| crystal | case | functional | energy of formation [eV] |
|---|---|---|---|
| TaMoSe4 | V_{Se} (q = 0) (next to 1 Mo and 2 Ta) in a sheet, 36 atoms per supercell, pure elements as reference | PBEsol | 2.56 |